Q: What does EV93 give for Zr3NiO [Cmcm] (-1% uniaxial strain along [100])?
A: The density of electronic states g(E) within roughly 0.2 eV on either side of the Fermi level is 0.702 states/eV per atom.

Task: estimate the LDA result for AgCu$_4$S$_4$ [P-3m1, no. 164].
Answer: density of electronic states g(E) within roughly 0.2 eV on either side of the Fermi level 0.248 states/eV per atom

Task: estimate the GGA-PBEsol result for ZrSn5Ga2O2 [Amm2] (remark: doubtful).
Answer: density of electronic states g(E) within roughly 0.2 eV on either side of the Fermi level 0.321 states/eV per atom

Task: estimate the AM05 result for CsRbIrCl4Br2 [I-4m2] (remark: doubtful: the average over energy may be far from the value at the Fermi level itself, and can even change the other way).
Answer: density of electronic states g(E) within roughly 0.2 eV on either side of the Fermi level 0.834 states/eV per atom

Q: What does LDA give for ScMn$_2$ [Fd-3m, no. 227] (remark: doubtful)?
A: The density of electronic states g(E) within roughly 0.2 eV on either side of the Fermi level is 1.347 states/eV per atom and the maximum local spin moment is 0.000 Bohr magnetons.

Q: What does v2-sregTM give for TaPtS$_4$ [P2/m, no. 10] (at a pressure of 0.5 GPa)?
A: The density of electronic states g(E) within roughly 0.2 eV on either side of the Fermi level is 0.545 states/eV per atom.

Q: What does LAK give for beta′-TiNi$_2$Al ((001)-plane biaxial strain: +0.8%)?
A: The density of electronic states g(E) within roughly 0.2 eV on either side of the Fermi level is 0.832 states/eV per atom, the average Fermi velocity is 3.027 10⁵ m/s, the strain energy is 1.016 meV/atom and the average of the two in-plane principal stresses (tension taken as positive) is 1.411 GPa.

Q: What does v2-sregTM give for Zr$_2$NbSe$_3$Te$_3$ [P3m1, no. 156]?
A: The density of electronic states g(E) within roughly 0.2 eV on either side of the Fermi level is 0.475 states/eV per atom.

Task: estimate the optB88-vdW result for Nb$_3$MnFe$_2$ [P4/mmm, no. 123] (remark: doubtful).
Answer: density of electronic states g(E) within roughly 0.2 eV on either side of the Fermi level 0.735 states/eV per atom and maximum local spin moment 1.168 Bohr magnetons

Q: What does r2SCAN+SOC give for MnCu$_4$Hg$_5$ [P4/mmm, no. 123]?
A: The density of electronic states g(E) within roughly 0.2 eV on either side of the Fermi level is 0.284 states/eV per atom, the maximum local spin moment is 4.139 Bohr magnetons and the largest orbital moment magnitude on any atom is 0.009 Bohr magnetons.

Task: estimate the GGA-PBEsol result for MnCoBi$_3$ [Cmmm, no. 65] (lattice fixed to that of MnRhBi$_3$) (remark: doubtful: it relaxed to a cell whose proportions differ from the given one's by over 8%).
Answer: density of electronic states g(E) within roughly 0.2 eV on either side of the Fermi level 0.614 states/eV per atom, electron spin polarization in an energy window around E$_F$ -2.36 % and maximum local spin moment 3.656 Bohr magnetons

Task: estimate the r²SCAN result for Cr$_3$Ge [Fm-3m, no. 225] ((111)-plane biaxial strain: -1%).
Answer: density of electronic states g(E) within roughly 0.2 eV on either side of the Fermi level 0.618 states/eV per atom, average Fermi velocity 2.411 10⁵ m/s, electron spin polarization in an energy window around E$_F$ -98.75 %, maximum local spin moment 2.776 Bohr magnetons, atomic orbital magnetic moment (most magnetic element) -0.004 Bohr magnetons and strain energy 1.835 meV/atom

Task: estimate the GGA-PBEsol result for Cs$_2$NbCl$_4$I$_2$ [I4/mmm, no. 139].
Answer: density of electronic states g(E) within roughly 0.2 eV on either side of the Fermi level 1.124 states/eV per atom

Q: What does GGA-PBEsol give for FePt$_2$Pd$_6$ [C2/m, no. 12] ([001], [010] shear strain component = +3%)?
A: The density of electronic states g(E) within roughly 0.2 eV on either side of the Fermi level is 1.095 states/eV per atom, the electron spin polarization in an energy window around E$_F$ is -8.03 %, the maximum local spin moment is 3.336 Bohr magnetons, the strain energy is 4.217 meV/atom and the tangential stress is 3.136 GPa.

Task: estimate the r²SCAN result for PtCo3Ge2 [P-6m2].
Answer: density of electronic states g(E) within roughly 0.2 eV on either side of the Fermi level 0.717 states/eV per atom, electron spin polarization in an energy window around E$_F$ -52.26 % and maximum local spin moment 1.608 Bohr magnetons

Q: What does LDA give for Ba2ZnCd [Imm2] (remark: doubtful: it relaxed to a cell whose proportions differ from the given one's by over 8%)?
A: The density of electronic states g(E) within roughly 0.2 eV on either side of the Fermi level is 0.779 states/eV per atom and the average Fermi velocity is 4.044 10⁵ m/s.

Task: estimate the optB86b-vdW result for TiAl2 [Cmmm].
Answer: density of electronic states g(E) within roughly 0.2 eV on either side of the Fermi level 0.438 states/eV per atom

Q: What does HSEsol give for D022 ZrAl$_3$ [I4/mmm, no. 139]?
A: The density of electronic states g(E) within roughly 0.2 eV on either side of the Fermi level is 0.252 states/eV per atom and the average Fermi velocity is 8.123 10⁵ m/s.

Q: What does BLYP give for Sr$_2$InBi$_5$ [I4/mmm, no. 139] (I4/mmm starting geometry)?
A: The density of electronic states g(E) within roughly 0.2 eV on either side of the Fermi level is 0.613 states/eV per atom.

Task: estimate the GGA-PBEsol result for ZrNb$_3$Os [R3m, no. 160].
Answer: density of electronic states g(E) within roughly 0.2 eV on either side of the Fermi level 0.858 states/eV per atom

Task: estimate the LDA result for Zn$_2$BiI [P4/mmm, no. 123].
Answer: density of electronic states g(E) within roughly 0.2 eV on either side of the Fermi level 0.329 states/eV per atom and average Fermi velocity 8.876 10⁵ m/s

Task: estimate the HSE result for Ti6O [P-31m] (-3.6% biaxial strain in the (11-20) plane).
Answer: density of electronic states g(E) within roughly 0.2 eV on either side of the Fermi level 0.466 states/eV per atom, strain energy 37.67 meV/atom and average of the two in-plane principal stresses (tension taken as positive) -11.64 GPa

Q: What does r²SCAN give for Hf$_4$C$_3$O [R-3m, no. 166]?
A: The density of electronic states g(E) within roughly 0.2 eV on either side of the Fermi level is 0.276 states/eV per atom.

Task: estimate the r²SCAN result for HfTi2CrC4 [C2/m].
Answer: density of electronic states g(E) within roughly 0.2 eV on either side of the Fermi level 0.279 states/eV per atom, electron spin polarization in an energy window around E$_F$ 53.50 % and maximum local spin moment 1.986 Bohr magnetons